VN(001)/P4mm-PbTiO₃(001)/VN(001) capacitor under short-circuit boundary conditions, 16 cation planes thick, ending in TiO2 below and PbO above, rock-salt VN strained to fit the film, abrupt single-domain model, polarized away from the top interface by LDA on r²SCAN+rVV10 geometries (remark: the same calculation in HSE06 missed its lab check; the electrode is strained by up to 5.3%; sensitive to the k-mesh; carriers spilled into the film in r2SCAN+rVV10, so barriers and fields reflect a pinned band edge, not the interface) → Φn (P pointing away from the interface) -0.18 eV, n-type SBH (polarization into the interface) -0.27 eV, hole Schottky barrier height with polarization pointing away from the interface 1.79 eV, hole injection barrier at the electrode to which the polarization points 1.88 eV
a (100) superlattice of anatase TiO2 and SiO2, 2 and 1 cation planes in turn, stress-free, space group P1, the ideal anatase cell's axes by DFT-LDA (remark: not checked against measurements) → mean Ti polar displacement ⟨ua⟩ 0.010 Å, mean polar off-centring of titanium along the b axis 0.016 Å, site-averaged Ti polar displacement δc 0.008 Å, ionic polarisation (point-charge model, formal valences) 14.9 μC/cm²
TiN(111), with a full layer of O in the places of the next N, band of the symmetric Ti-O stretch of O bonded to three Ti (the higher in wavenumber of 2 such; one mode per cell), 0.9 nm² cell by DFT (PBEsol) (remark: an idealized termination) → mean bond distance of the stretching bonds 1.958 Å
Al(iPr-amd)Cl adsorbed on Al-terminated NiAl(100), iPr-amd: N,N'-diisopropylacetamidinate by RPBE//rev-vdW-DF2 (remark: the same calculation in rev-vdW-DF2 missed its lab check) → formation energy E_f with respect to solid aluminum and gaseous CH₄, NH₃, HCl and H₂ 5.98 eV
H₂O₂ on Ir(111) in the presence of preadsorbed EtCp (1.9 ligands/nm²), 1.61 nm² cell by RPBE//rev-vdW-DF2 (remark: the same calculation in rev-vdW-DF2 missed its lab check on clean surfaces) → chemisorption or physisorption energy (negative if bound) 0.17 eV
sinoite (Si₂N₂O), B atom occupying a Si lattice site complexed with a P atom occupying a Si lattice site (B_Si–P_Si), charge -1, spin 1/2, about C1 symmetry, nucleus: P with 1 O at 1.65 Å and 3 N at 1.68 to 1.74 Å, part of the defect and with the most spin by r²SCAN on HSE06 geometries (remark: this charge is never the stable one) → local spin population from Voronoi analysis 0.412 electrons
rutile GeO2 (space group P42/mnm), Zn on Ge's site, charge -1, spin 1/2, about D2h symmetry, nucleus: Ge with 6 O at 1.84 to 1.93 Å, 2.87 Å from the atom with the most spin, mean of 2 alike by PBEsol on HSE06 geometries (remark: not a gapped ground state in this method) → nuclear quadrupole coupling constant CQ of ⁷³Ge -23.2 MHz, local spin population from Voronoi analysis -0.001 electrons
atomic S on the Si-terminated PtSi(011) surface, axes b < a < c, 1.3 S atoms/nm², most stable site by r²SCAN+rVV10 on rescaled rev-vdW-DF2 geometries (remark: the same calculation in rev-vdW-DF2 missed its lab check on pure metals) → adsorption energy of S relative to H₂S(g) − H₂(g) (negative = exothermic) -1.03 eV
short-circuited Rh(001)/PbZr₀.₅Ti₀.₅O₃(001)/Rh(001) capacitor with a tetragonal P4mm film, 17 cation planes thick, ending in (Zr,Ti)O2, ordered alloy, fcc Rh strained to fit the film, abrupt single-domain model by r²SCAN+rVV10 (remark: not checked against measurements) → average out-of-plane polar cation–anion displacement in the bulk 0.42 Å
an extra Rh atom in amorphous SiO2 of low density, charge +1, mean over cells' lowest sites by r2SCAN meta-GGA (remark: this method missed its lab check; the glass is a bond-switching model) → minimum interatomic distance to Rh 2.33 Å
Ti(CH3)Cl3 adsorbed on Si-terminated C54-TiSi2(111) precovered with 17.6 H per nm², 1.36 nm² cell by rev-vdW-DF2 (remark: this method missed its lab check on clean surfaces; the surface itself rearranges; the layer rearranges into a higher form than its reference, and a lower one may exist; it may split as it lands; an adsorbed state may be short-lived; the layer has a lower arrangement that the search missed; the search may have missed a lower arrangement of the layer; may include a further rebuilding of the surface) → change in adsorbate binding energy from the clean surface (positive = weakened, negative = strengthened) 0.37 eV
hexagonal La₂O₃(0001) hydroxylated to 10.0 OH/nm², reaction O-H* + AlEt3 → O-AlEt2* + C2H6 (first ligand exchange), 1.20 nm² cell by transition-state theory on r²SCAN+rVV10 (remark: this method missed its lab check on barriers) → log10 of the rate constant in s⁻¹ from the adsorbed state at 100 °C 5.6, log10 of the rate constant in s⁻¹ from the adsorbed state at 200 °C 7.0, log10 of the rate constant in s⁻¹ from the adsorbed state at 300 °C 7.9, log10 of the rate constant in s⁻¹ from the adsorbed state at 400 °C 8.5